Simulation summary

| formula | case | functional | remark | ⁶⁷Zn quadrupole coupling constant (C_Q) [MHz] | quadrupole asymmetry parameter η |
|---|---|---|---|---|---|
| InGaZnO4 (amorphous) | Zn atom (neighbours O at 2.03, 2.04, 2.07 and 2.22 Å; H at 1.71 Å; nearest metal Zn at 3.08 Å; 1.71 Å from the defect) at interstitial H (charge -1; as H on metal; nearest metals Zn at 1.7 Å, In at 1.9 Å, Zn at 2.6 Å, Zn at 3.4 Å and Ga at 3.4 Å) | LAK on r2SCAN geometries | such values missed their lab check; a learned potential made the glass; usually not the lowest form at this charge | 10.0 | 0.52 |